Task: estimate the r2SCAN result for the Ga vacancy at the Ga core of the Frank partial of vacancy type in GaAs (F-43m) (Burgers vector 1/3⟨111⟩, line along ⟨110⟩, fault plane (111), lowest core structure found, one defect per 16.0 Å of line) (remark: this method missed its lab check in Si; includes the potential of a charged line, which depends on the cell; may include the metastable core's own relaxation).
Answer: dislocation binding energy with the Fermi level at the middle of the band gap, positive if attractive, defect charge -2 in the bulk and -1 at the dislocation core 2.69 eV, dislocation binding energy of the defect with charge +1, positive if attractive 2.85 eV and dislocation binding energy of the defect with charge -1, positive if attractive 2.87 eV